orthorhombic Al1 Ni4 U1 [#65] was studied in r2SCAN, where its ρ_calc equals 10.03 g cm⁻³, its decomposition energy (negative if stable) equals 5 meV per atom, its cohesive energy equals 5.00 eV/atom and its N(E_F) equals 0.79 per eV per atom.
RbReN2 [Cmce] was studied in r2SCAN, where its ρ_calc equals 6.28 g cm⁻³, its cohesive energy equals 4.79 eV/atom and its N(E_F) equals 0.16 per eV per atom.
Within r²SCAN+rVV10, monoclinic Al1 Ca1 Li1 N2 [#14] is found to have a ρ_calc of 3.00 g cm⁻³, a decomposition energy (negative if stable) of -27 meV per atom and a cohesive energy of 4.71 eV/atom.
hexagonal lead iodide [#194] was studied in r2SCAN, where its ρ_calc equals 5.74 g cm⁻³ and its cohesive energy equals 2.46 eV/atom. When PbI2 (P-3m1) is measured, the density is 6.207 g/cm³ (specific gravity) and the cohesive energy is 139.7 kcal/mol.
tetragonal H7 Ir1 Yb1 [#81] was studied in r²SCAN+D4, where its ρ_calc equals 6.78 g cm⁻³.
Within r²SCAN+U, triclinic F6 Hg2 Li1 Ti1 [#2] is found to have a ρ_calc of 5.43 g cm⁻³ and a decomposition energy (negative if stable) of 21 meV per atom.
rhombohedral Fe1 O2 Tl1 [#166] was studied in r2SCAN, where its ρ_calc equals 9.06 g cm⁻³, its cohesive energy equals 4.25 eV/atom and its N(E_F) equals 0.024 per eV per atom.
Within r²SCAN+rVV10, tetragonal Ir1 Mn1 P1 [#129] is found to have a ρ_calc of 10.76 g cm⁻³, a decomposition energy (negative if stable) of 178 meV per atom, a cohesive energy of 5.33 eV/atom and a N(E_F) of 0.57 per eV per atom.
tetragonal Cu2 F8 Gd1 Tl1 [#97] was studied in r2SCAN, where its ρ_calc equals 6.04 g cm⁻³ and its cohesive energy equals 4.43 eV/atom.
orthorhombic Fe1 Sc1 Si1 [#62] (spin-paired calculation) was studied in r2SCAN, where its ρ_calc equals 4.93 g cm⁻³, its cohesive energy equals 4.97 eV/atom and its N(E_F) equals 1.126 per eV per atom.
tetragonal Au1 Ge2 Pd1 Y1 [#119] was studied in r2SCAN, where its ρ_calc equals 9.45 g cm⁻³, its decomposition energy (negative if stable) equals 46 meV per atom, its cohesive energy equals 4.55 eV/atom and its N(E_F) equals 0.32 per eV per atom.
LiSrVO4 [Cc] was studied in r²SCAN+rVV10, where its ρ_calc equals 3.69 g cm⁻³, its decomposition energy (negative if stable) equals 25 meV per atom and its cohesive energy equals 5.76 eV/atom.
Within r²SCAN+D4, tetragonal cadmium fluoride [#141] is found to have a ρ_calc of 4.85 g cm⁻³. In the lab, CdF2 (Fm-3m) shows a density of 6.33 g/cm³ (298 K).
ScFe4Al8 [I4/mmm] was studied in PBE, where its ρ_calc equals 4.35 g cm⁻³, its decomposition energy (negative if stable) equals -32 meV per atom, its cohesive energy equals 4.36 eV/atom and its N(E_F) equals 0.48 per eV per atom.
monoclinic Co2 Cs2 O5 [#14] was studied in r²SCAN+U, where its ρ_calc equals 4.81 g cm⁻³ and its decomposition energy (negative if stable) equals 60 meV per atom.
LiMgZnVO4 [P41] was studied in r²SCAN+U, where its ρ_calc equals 4.75 g cm⁻³.
Within r²SCAN+U, brownmillerite Sr₂Co₂O₅ [#62] is found to have a ρ_calc of 5.17 g cm⁻³ and a decomposition energy (negative if stable) of 1 meV per atom.
Within r²SCAN+U, triclinic Co1 Mn2 O6 Re1 [#1] is found to have a ρ_calc of 6.79 g cm⁻³.
CoF3 [C2/m] was studied in r²SCAN+U, where its ρ_calc equals 3.79 g cm⁻³. In the lab, CoF3 (phase not stated) shows a density of 3.88 g/cm³ (hexagonal crystals).
tetragonal H4 Mg2 Y3 [#139] was studied in r2SCAN, where its ρ_calc equals 3.55 g cm⁻³, its decomposition energy (negative if stable) equals 14 meV per atom, its cohesive energy equals 3.35 eV/atom and its N(E_F) equals 0.34 per eV per atom.
VRuP [Pnma] was studied in r2SCAN, where its ρ_calc equals 7.65 g cm⁻³, its cohesive energy equals 5.58 eV/atom and its N(E_F) equals 0.27 per eV per atom.
monoclinic Eu1 F5 Ga1 [#4] was studied in r²SCAN+rVV10, where its ρ_calc equals 6.00 g cm⁻³, its decomposition energy (negative if stable) equals 17 meV per atom and its cohesive energy equals 4.87 eV/atom.
Within r2SCAN, LiScPtCd [F-43m] is found to have a ρ_calc of 8.61 g cm⁻³, a decomposition energy (negative if stable) of 102 meV per atom, a cohesive energy of 3.77 eV/atom and a N(E_F) of 0.93 per eV per atom.
Ca4SnO6 [R-3c] was studied in r²SCAN+U, where its ρ_calc equals 4.22 g cm⁻³.
Within r²SCAN+D4, rhombohedral yttrium bromide [#148] is found to have a ρ_calc of 3.87 g cm⁻³ and a decomposition energy (negative if stable) of -251 meV per atom. Experiment gives YBr3 (R-3) a density of 3.95 g/cm³ (FeCl3 type).
tetragonal Ag1 Cr2 F5 O1 [#127] was studied in r²SCAN+U, where its ρ_calc equals 4.81 g cm⁻³ and its decomposition energy (negative if stable) equals 97 meV per atom.
Within r²SCANh, hexagonal Cu1 Dy3 Se7 Si1 [#173] is found to have a ρ_calc of 6.85 g cm⁻³ and a decomposition energy (negative if stable) of -10 meV per atom. Experimentally, it has a density of 6.689 g/cm³ (hexagonal, calculated from X-ray cell).
LiMn2F6 [P42nm] was studied in r²SCAN+U, where its ρ_calc equals 3.60 g cm⁻³ and its decomposition energy (negative if stable) equals 18 meV per atom.
Within PBE, orthorhombic B3 Co1 P5 [#51] (spin-paired calculation) is found to have a ρ_calc of 3.67 g cm⁻³, a cohesive energy of 4.97 eV/atom and a N(E_F) of 0.11 per eV per atom.
Within r2SCAN, V4Al [Immm] is found to have a ρ_calc of 5.44 g cm⁻³, a decomposition energy (negative if stable) of 12 meV per atom, a cohesive energy of 4.67 eV/atom and a N(E_F) of 0.73 per eV per atom.
Within r2SCAN, tetragonal Co1 Pd1 [#141] is found to have a ρ_calc of 10.42 g cm⁻³, a decomposition energy (negative if stable) of 75 meV per atom, a cohesive energy of 4.36 eV/atom and a N(E_F) of 0.71 per eV per atom.
Within PBE, rhombohedral barium hexafluoroplumbate [#166] is found to have a ρ_calc of 5.69 g cm⁻³, a decomposition energy (negative if stable) of -88 meV per atom and a cohesive energy of 4.16 eV/atom.